Simulation summary

[ωB97M-V/SMD//B3LYP-D4] the aqueous cleavage of the Hf-O bond of Hf(OH)2F-OHf(OH)3 (a cluster model of HfO2) by H3PO4, 3 further explicit waters, etchant at 1 mol/L, an alternative to the lowest path found, a path on which the metal first binds the new group (remark: this method missed its lab check; the metal has fewer neighbors than in many solids, so may react far more easily than its film; the metal may hold too few waters; ωB97M-V's barriers on metals are below measured ones; forms with a further bridge, which can be much lower, were left out): Gibbs energy barrier at 25 °C (largest rise from the reactants or any minimum reached first) = 53.9 kJ/mol
[harmonic transition-state theory on rev-vdW-DF2] reaction Ti(CH3)2Cp2* → Ti(CH2)(CH3)Cp2* + H* on Si-terminated C54-TiSi2(111) precovered with 3.9 N(CH3)2 per nm², simulation cell of 1.82 nm² in the surface plane (remark: this method missed its lab check on clean surfaces' barriers; the barrier may be too high, as the path starts above the reactants' lowest state; the layer rearranges into a higher form than its reference, and a lower one may exist; the search may have missed a lower arrangement of the layer; only an estimate, as no saddle converged; may be too fast, as any rise to the separated fragments isn't counted): log10 of the forward rate constant in s⁻¹ (200 °C) = -11.0, log10 of the forward rate constant in s⁻¹ (300 °C) = -7.1, log10 of the forward rate constant in s⁻¹ (400 °C) = -4.4, log10 of the reaction probability per collision from the gas (300 °C, if the layer doesn't block it) = -20.1
[HISS] an O vacancy with added 2 H near the interface of amorphous Al2O3 on SnO(001), 2.7 Å into the SnO from interface 1 (remark: one site in one model; the passivant doesn't stay bonded at the defect; includes a wider rearrangement of the stack; the same calculation in HSE06 missed its lab check): transition level above valence band of SnO (+3/+2) = 0.29 eV
[r2SCAN+rVV10] polar orthorhombic HfO2 (space group 29) with cation-site Ca at 6.25% and compensating O vacancies on 3.12% of the O sublattice, in-plane cell vectors of the polar phase's (001) plane scaled by 0% biaxial strain, own orientation of lowest energy, one special quasi-random Hf30Ca2O62 cell: volume per cation site = 33.46 Å³, mean in-plane stress (positive if tensile) = 0.1 GPa
[r²SCAN] substitutional Ni on the Al site at the Σ3 (112)[1-10] symmetric tilt grain boundary of CsCl-type IrAl, Al-site substitution at the site of greatest compression, GB area per solute 0.88 nm² (remark: not checked against measurements): segregation energy from a substitutional site in bulk IrAl (negative if bound) = 0.26 eV
[r2SCAN with a full core hole] amorphous In-Ga-O with In:Ga = 3:1, O atom (neighbours In at 2.08 Å (which has 5 O), In at 2.11 Å (6 O), In at 2.12 Å (6 O)), melt-quench model no. 5, without defects, 1 eV smearing, energy calibration from the experimental ZnO peak position (remark: not checked against measurements; a learned potential made the glass): peak cross-section of the O K-edge absorption (1st of 3 peaks) = 1.17 Mb, peak cross-section of the O K-edge absorption (2nd of 3 peaks) = 0.63 Mb, peak cross-section of the O K-edge absorption (3rd of 3 peaks) = 0.81 Mb
[LC-ωPBE-D3(BJ)/SMD//B3LYP-D4] attack by H2F3⁻(aq) on the SiON model cluster Si(OSiH3)2(NH2)-NHSiH3 with rupture of the Si–N bond, 1 M etchant plus 3 more explicit water molecules, associative channel, second alternative to the lowest channel identified (remark: this method missed its lab check; ωB97M-V's Si-N barriers are far below those from measured etch rates): Gibbs energy barrier at 25 °C (largest rise from the reactants or any minimum reached first) = 48.1 kJ/mol
[RPBE on rescaled rev-vdW-DF2 geometries] substitutional Nb at a top-layer Si site of the Si-terminated IrSi(011) surface, indexed with b < a < c (remark: the same calculation in rev-vdW-DF2 missed its lab check on pure metals; reference state: a whole plane shifted sideways, so it may depend on the slab's size): segregation energy (from the like site 4.5 Å deep, negative if this site is favored) = 0.22 eV